DFT results

PET-MAD-S 1.6 (machine-learned potential) predicts that In₅Sc₃N₈ (space group Cmm2) has an enthalpy of formation of -0.77 eV atom⁻¹.